Calculations on a neutral Y vacancy (next to 2 Al and 2 Se) in Y4AlSe2 (P21/m) (28-atom cell) with HSE12 yield a density of states within about 0.4 eV of the Fermi energy of 0.499 states/eV per atom.
Calculations on silver substituting for rhodium (Ag_Rh) in BaRhB (P4/nmm) (substituted fraction x = 1/8) with DFT-PBEsol yield a density of states within about 0.4 eV of the Fermi energy of 0.651 states/eV per atom.
Calculations on sodium substituting for palladium (Na_Pd) in B2 PdAl (substituted fraction x = 1/16) with r2SCAN+SOC yield a density of states within about 0.4 eV of the Fermi energy of 0.313 states/eV per atom.
Calculations on a neutral carbon interstitial (C_i) in Hf2Ta3NbC6 (P-1) (24 atoms per supercell) with DFT-HSE06 yield a density of states within about 0.4 eV of the Fermi energy of 0.236 states/eV per atom.
Calculations on germanium substituting for aluminum (Ge_Al) in CuAl2O4 (I41/amd) (substituted fraction x = 1/8) with DFT-r2SCAN yield a density of states within about 0.4 eV of the Fermi energy of 0.248 states/eV per atom, a spin polarisation in the vicinity of the Fermi level of -96.26 %, a net spin magnetisation per cell of 3 μ_B and a largest local spin magnetic moment μ_spin of 0.594 μ_B.
With DFT-HSE06, we obtain for Cr substituting for Mo (6-fold site) in HfMoCN (P31m) (16.7% Cr) a density of states within about 0.4 eV of the Fermi energy of 0.315 states/eV per atom.
Calculations on tin substituting for gallium (Sn_Ga) in D03 Fe3Ga (x_Sn = 25%) with DFT-r2SCAN yield a density of states within about 0.4 eV of the Fermi energy of 0.747 states/eV per atom, a spin polarisation in the vicinity of the Fermi level of -59.10 %, a net spin magnetisation per cell of 30.54 μ_B and a largest local spin magnetic moment μ_spin of 2.721 μ_B.
Calculations on a neutral palladium vacancy (V_Pd) in Pt5Pd2Zn (C2/m) (32 atoms per supercell) with DFT-r2SCAN yield a density of states within about 0.4 eV of the Fermi energy of 0.933 states/eV per atom.
With DFT-r2SCAN, we obtain for a neutral iron vacancy (Vac_Fe) (site 1 of 2) in YV4Fe8 (I4/mmm) (26 atoms per supercell) (remark: doubtful) a density of states within about 0.4 eV of the Fermi energy of 0.819 states/eV per atom, a spin polarisation in the vicinity of the Fermi level of -16.70 %, a net spin magnetisation per cell of 19.55 μ_B and a largest local spin magnetic moment μ_spin of 2.659 μ_B.
With DFT-HSE06, we obtain for aluminum substituting for gallium (Al_Ga) in Ti6ZnGa (Pm-3) (substituted fraction x = 1/4) a density of states within about 0.4 eV of the Fermi energy of 0.739 states/eV per atom.
With DFT-r2SCAN, we obtain for ZrMn2Pd9 (P4/mmm) a density of states within about 0.4 eV of the Fermi energy of 0.650 states/eV per atom, a spin polarisation in the vicinity of the Fermi level of -3.99 % and a largest local spin magnetic moment μ_spin of 4.092 μ_B.
Calculations on CaAu2Si2 (I4/mmm) with DFT-HSE06 yield a density of states within about 0.4 eV of the Fermi energy of 0.238 states/eV per atom.
Calculations on VSnS3Te (P3m1) with DFT-r2SCAN yield a density of states within about 0.4 eV of the Fermi energy of 0.335 states/eV per atom, a spin polarisation in the vicinity of the Fermi level of 74.15 % and a largest local spin magnetic moment μ_spin of 1.439 μ_B.
With DFT-r2SCAN, we obtain for a neutral Nb-on-Ta antisite (site 1 of 2) in Ta3NbW4 (Pmmm) (32-atom cell) a density of states within about 0.4 eV of the Fermi energy of 0.734 states/eV per atom.
Calculations on HfZrN (P2/m) with r2SCAN+SOC yield a density of states within about 0.4 eV of the Fermi energy of 0.629 states/eV per atom.
Calculations on a neutral cobalt vacancy (V_Co) in Co2Pt5Ni5 (C2/m) (36 atoms per supercell) with DFT-PBEsol yield a density of states within about 0.4 eV of the Fermi energy of 1.358 states/eV per atom, a spin polarisation in the vicinity of the Fermi level of -37.54 %, a net spin magnetisation per cell of 23.71 μ_B and a largest local spin magnetic moment μ_spin of 1.964 μ_B.
With DFT-HSE06, we obtain for a neutral oxygen vacancy (V_O) (4-fold site) in perovskite CaFeO3 (Pnma) (40 atoms per supercell) (remark: doubtful: the cells may differ in a second way, such as a distortion that only some of them made, so their differences needn't come from the stated change) a density of states within about 0.4 eV of the Fermi energy of 0.060 states/eV per atom.
With DFT-r2SCAN, we obtain for Sr2TaNbO6 (Fm-3m) a density of states within about 0.4 eV of the Fermi energy of 0.256 states/eV per atom.
Calculations on a neutral In vacancy (next to 4 In and 1 Te) in In5Bi2Te (Fmm2) (32-atom cell) with DFT-r2SCAN yield a density of states within about 0.4 eV of the Fermi energy of 0.401 states/eV per atom.
With DFT-HSE06, we obtain for a neutral germanium interstitial (Ge_i) in CoNiGe4 (Fmmm) (24 atoms per supercell) a density of states within about 0.4 eV of the Fermi energy of 0.293 states/eV per atom.
With DFT-r2SCAN, we obtain for iron substituting for copper (Fe_Cu) in Ti5CuSb2 (C2/c) (substituted fraction x = 1/4) a density of states within about 0.4 eV of the Fermi energy of 1.065 states/eV per atom.
Calculations on a neutral indium-on-nickel antisite (In_Ni) in Zr2RhNiCu2In2 (P-4m2) (32 atoms per supercell) with r2SCAN+rVV10 yield a density of states within about 0.4 eV of the Fermi energy of 0.447 states/eV per atom.
With HISS, we obtain for Ni3Ti-type TiPt3 a density of states within about 0.4 eV of the Fermi energy of 0.218 states/eV per atom.
Calculations on tantalum substituting for zirconium (Ta_Zr) in ZrNbCo4 (F-43m) (substituted fraction x = 1/4) with HSE03 yield a density of states within about 0.4 eV of the Fermi energy of 0.603 states/eV per atom, a spin polarisation in the vicinity of the Fermi level of 28.86 %, a net spin magnetisation per cell of 23.46 μ_B and a largest local spin magnetic moment μ_spin of 1.853 μ_B.